Within PBEsol on HSE06 geometries, Zn on Al's site next to interstitial Cu in α-Al2O3 (space group R-3c) (charge +1, spin 1/2, about C1 symmetry) is found to have a total aluminum spin population of 0.01 electrons, a total copper spin population of 0.56 electrons, a total oxygen spin population of 0.43 electrons and a total zinc spin population of 0.00 electrons.
Within DD-PBE0 on HSE06 geometries, an Al monovacancy next to Al-site Y in wurtzite aluminum nitride (charge state 0, total spin 3/2, point group approx. Cs) is found to have a total aluminum spin population of 0.02 electrons, a total nitrogen spin population of 2.98 electrons and a total yttrium spin population of 0.00 electrons.